{"compound": "amorphous InGaZnO4 (cooled at 3 K/ps)", "system": "O atom (bonded to 1 In and 3 Zn; 3.92 Å from the defect) at an O vacancy (charge +2; the missing O was bonded to 3 In and 1 Zn; nearest metals In at 2.2 Å, In at 2.3 Å, In at 2.6 Å, Zn at 2.7 Å and Ga at 3.1 Å)", "method": "r²SCAN", "remark": "not checked against measurements; a learned potential made the glass; without the cell's charged background, about 0.2 eV higher per unit of positive charge; with the core hole its sign may differ", "ΔEB(O 1s, initial state) with respect to the pristine-film O average [eV]": 0.22, "O 1s BE shift (initial state only, same atom, defective minus pristine) [eV]": 0.28}
{"compound": "amorphous In-Ga oxide (In:Ga = 1:2)", "system": "O atom (bonded to 1 In and 2 Ga; to 2 In and 2 Ga without the defect; 3.88 Å from the defect) at interstitial H (charge +1; as a hydroxyl; nearest metals Ga at 2.5 Å, In at 2.6 Å, In at 2.6 Å, In at 2.9 Å and In at 2.9 Å)", "method": "r²SCAN", "remark": "not checked against measurements; a learned potential made the glass; includes a lasting rearrangement of the glass; without the cell's charged background, about 0.2 eV higher per unit of positive charge; with the core hole its sign may differ", "ΔEB(O 1s, initial state) with respect to the pristine-film O average [eV]": 0.15, "O 1s BE shift (initial state only, same atom, defective minus pristine) [eV]": -0.19}
{"compound": "amorphous In-Ga-Zn oxide (In:Ga:Zn = 1:3:2)", "system": "O atom (bonded to 2 Ga and 1 Zn; 3.28 Å from the defect) at an O vacancy (charge 0; the missing O was bonded to 1 In, 1 Ga and 1 Zn; nearest metals Zn at 1.7 Å, In at 2.0 Å, Ga at 2.6 Å, Zn at 3.2 Å and Ga at 3.6 Å)", "method": "r²SCAN", "remark": "not checked against measurements; a learned potential made the glass; with the core hole its sign may differ", "ΔEB(O 1s, initial state) with respect to the pristine-film O average [eV]": 0.39, "O 1s BE shift (initial state only, same atom, defective minus pristine) [eV]": -0.02}
{"compound": "amorphous oxide with a metal composition of In:Ga:Zn = 1:3:6", "system": "O atom (neighbours Ga at 1.90 Å (which has 5 O), Zn at 1.91 Å (4 O), Zn at 2.01 Å (5 O), Zn at 2.22 Å (4 O)), pristine, quenched model 4", "method": "r²SCAN", "remark": "not checked against measurements; a learned potential made the glass", "ΔEB(O 1s, initial state) with respect to the pristine-film O average [eV]": 0.15}
{"compound": "indium zinc oxide (amorphous, 1 In per 1 Zn)", "system": "O atom (bonded to 2 In and 2 Zn; 3.89 Å from the defect) at interstitial H (charge +1; as a hydroxyl; nearest metals Zn at 2.5 Å, Zn at 2.6 Å, Zn at 2.6 Å, Zn at 2.7 Å and Zn at 2.7 Å)", "method": "r²SCAN", "remark": "not checked against measurements; a learned potential made the glass; the structure isn't a minimum in HSE06; includes a lasting rearrangement of the glass; without the cell's charged background, about 0.2 eV higher per unit of positive charge; with the core hole its sign may differ", "ΔEB(O 1s, initial state) with respect to the pristine-film O average [eV]": 0.11, "O 1s BE shift (initial state only, same atom, defective minus pristine) [eV]": -0.04}
{"compound": "amorphous Ga-Zn oxide (Ga:Zn = 1:2)", "system": "O atom (bonded to 4 Zn; 3.19 Å from the defect) at an O vacancy (charge 0; the missing O was bonded to 4 Zn; nearest metals Zn at 1.5 Å, Zn at 1.5 Å, Zn at 1.8 Å, Ga at 2.9 Å and Zn at 3.0 Å)", "method": "r²SCAN", "remark": "not checked against measurements; a learned potential made the glass; with the core hole its sign may differ", "ΔEB(O 1s, initial state) with respect to the pristine-film O average [eV]": 0.01, "O 1s BE shift (initial state only, same atom, defective minus pristine) [eV]": -0.11}
{"compound": "amorphous oxide with a metal composition of In:Ga:Zn = 4:2:3", "system": "O atom (bonded to 1 In, 1 Ga and 1 Zn; to 2 In and 1 Ga without the defect; 2.48 Å from the defect) at interstitial H (charge -1; as H on metal; nearest metals In at 1.8 Å, In at 2.0 Å, Ga at 2.8 Å, Zn at 3.3 Å and Zn at 3.4 Å)", "method": "r²SCAN", "remark": "not checked against measurements; a learned potential made the glass; usually not the lowest form at this charge; includes a lasting rearrangement of the glass; without the cell's charged background, about 0.2 eV higher per unit of positive charge; with the core hole its sign may differ", "ΔEB(O 1s, initial state) with respect to the pristine-film O average [eV]": -0.17, "O 1s BE shift (initial state only, same atom, defective minus pristine) [eV]": 0.02}
{"compound": "indium gallium oxide (amorphous, 1 In per 1 Ga)", "system": "O atom (of a hydroxyl; neighbours Ga at 1.96 Å (which has 5 O), In at 2.09 Å (6 O); H at 1.008 Å; 1.01 Å from the defect) at interstitial H (charge +1; as a hydroxyl; nearest metals Ga at 2.5 Å, Ga at 2.7 Å, In at 2.7 Å, In at 2.7 Å and Ga at 2.8 Å)", "method": "r²SCAN", "remark": "not checked against measurements; a learned potential made the glass; without the cell's charged background, about 0.2 eV higher per unit of positive charge; with the core hole its sign may differ", "ΔEB(O 1s, initial state) with respect to the pristine-film O average [eV]": 0.58, "O 1s BE shift (initial state only, same atom, defective minus pristine) [eV]": 1.14}
{"compound": "Ga2O3 (amorphous)", "system": "O atom (bonded to 3 Ga; 3.91 Å from the defect) at an O vacancy (charge 0; the missing O was bonded to 4 Ga; nearest metals Ga at 1.5 Å, Ga at 1.8 Å, Ga at 2.3 Å, Ga at 2.3 Å and Ga at 3.4 Å)", "method": "r²SCAN", "remark": "not checked against measurements; a learned potential made the glass; with the core hole its sign may differ", "ΔEB(O 1s, initial state) with respect to the pristine-film O average [eV]": 0.56, "O 1s BE shift (initial state only, same atom, defective minus pristine) [eV]": 0.29}
{"compound": "amorphous oxide with a metal composition of In:Ga:Zn = 4:1:1", "system": "O atom (bonded to 2 In and 1 Ga; 2.57 Å from the defect) at an O vacancy holding one H (charge +1; as H on metal; the missing O was bonded to 3 In and 1 Zn; nearest metals In at 2.0 Å, In at 2.2 Å, Zn at 2.3 Å, In at 2.4 Å and Zn at 3.2 Å)", "method": "r²SCAN", "remark": "not checked against measurements; a learned potential made the glass; without the cell's charged background, about 0.2 eV higher per unit of positive charge; with the core hole its sign may differ", "ΔEB(O 1s, initial state) with respect to the pristine-film O average [eV]": 0.32, "O 1s BE shift (initial state only, same atom, defective minus pristine) [eV]": 0.34}
{"compound": "amorphous oxide with a metal composition of In:Ga:Zn = 1:4:1", "system": "O atom (bonded to 3 Ga; 1.70 Å from the defect) at interstitial H (charge -1; as a hydroxyl; nearest metals Ga at 2.4 Å, In at 2.4 Å, Ga at 2.6 Å, Ga at 2.7 Å and Ga at 3.3 Å)", "method": "r²SCAN", "remark": "not checked against measurements; a learned potential made the glass; metals trap two of the electrons, and in HSE06 such forms are almost never as stable as charge +1; includes a lasting rearrangement of the glass; without the cell's charged background, about 0.2 eV higher per unit of positive charge; with the core hole its sign may differ", "ΔEB(O 1s, initial state) with respect to the pristine-film O average [eV]": -0.18, "O 1s BE shift (initial state only, same atom, defective minus pristine) [eV]": 0.35}
{"compound": "amorphous oxide with a metal composition of In:Ga:Zn = 2:3:1", "system": "O atom (bonded to 3 Ga and 1 Zn; 3.54 Å from the defect) at an O vacancy holding one H (charge +1; as H on metal; the missing O was bonded to 1 In and 2 Ga; nearest metals Ga at 1.7 Å, In at 2.0 Å, Ga at 2.8 Å, Ga at 2.9 Å and Ga at 3.3 Å)", "method": "r²SCAN", "remark": "not checked against measurements; a learned potential made the glass; without the cell's charged background, about 0.2 eV higher per unit of positive charge; with the core hole its sign may differ", "ΔEB(O 1s, initial state) with respect to the pristine-film O average [eV]": 0.14, "O 1s BE shift (initial state only, same atom, defective minus pristine) [eV]": -0.24}
{"compound": "In2O3 (amorphous)", "system": "O atom (bonded to 3 In; 2.86 Å from the defect) at interstitial H (charge -1; as H on metal; nearest metals In at 1.9 Å, In at 1.9 Å, In at 2.6 Å, In at 2.6 Å and In at 3.8 Å)", "method": "r²SCAN", "remark": "not checked against measurements; a learned potential made the glass; usually not the lowest form at this charge; without the cell's charged background, about 0.2 eV higher per unit of positive charge; with the core hole its sign may differ", "ΔEB(O 1s, initial state) with respect to the pristine-film O average [eV]": -0.35, "O 1s BE shift (initial state only, same atom, defective minus pristine) [eV]": -0.25}
{"compound": "amorphous oxide with a metal composition of In:Ga:Zn = 1:1:4", "system": "O atom (bonded to 4 Zn; 3.20 Å from the defect) at an O vacancy (charge 0; the missing O was bonded to 1 Ga and 2 Zn; nearest metals Ga at 1.5 Å, Zn at 1.7 Å, Zn at 1.7 Å, Zn at 3.4 Å and Zn at 3.4 Å)", "method": "r²SCAN", "remark": "not checked against measurements; a learned potential made the glass; with the core hole its sign may differ", "ΔEB(O 1s, initial state) with respect to the pristine-film O average [eV]": 0.27, "O 1s BE shift (initial state only, same atom, defective minus pristine) [eV]": -0.14}
{"compound": "amorphous oxide with a metal composition of In:Ga:Zn = 2:1:1", "system": "O atom (bonded to 3 In and 1 Zn; 3.36 Å from the defect) at an O vacancy (charge +2; the missing O was bonded to 3 In and 1 Zn; nearest metals In at 2.4 Å, Zn at 2.5 Å, In at 2.6 Å, In at 2.6 Å and In at 3.4 Å)", "method": "r²SCAN", "remark": "not checked against measurements; a learned potential made the glass; without the cell's charged background, about 0.2 eV higher per unit of positive charge; with the core hole its sign may differ", "ΔEB(O 1s, initial state) with respect to the pristine-film O average [eV]": -0.18, "O 1s BE shift (initial state only, same atom, defective minus pristine) [eV]": -0.15}
{"compound": "amorphous oxide with a metal composition of In:Ga:Zn = 5:1:3", "system": "O atom (bonded to 4 In; 3.41 Å from the defect) at an O vacancy holding one H (charge +1; as H on metal; the missing O was bonded to 2 In, 1 Ga and 1 Zn; nearest metals In at 2.0 Å, In at 2.2 Å, Zn at 2.5 Å, Ga at 2.8 Å and Zn at 3.6 Å)", "method": "r²SCAN", "remark": "not checked against measurements; a learned potential made the glass; the structure isn't a minimum in HSE06; without the cell's charged background, about 0.2 eV higher per unit of positive charge; with the core hole its sign may differ", "ΔEB(O 1s, initial state) with respect to the pristine-film O average [eV]": 0.30, "O 1s BE shift (initial state only, same atom, defective minus pristine) [eV]": 0.04}